Calculated properties

Formula, Method, Migration barrier [eV]
"Si diffusion step along the Si(I)-O-Si(III) bridge at the Si(110)-SiO₂ boundary strained by +3.2% (structure C, across 29, 144° Si-O-Si angle)", "HSE06 (VASP, on relaxed structures, arrangements: 3, test path: True)", 2.23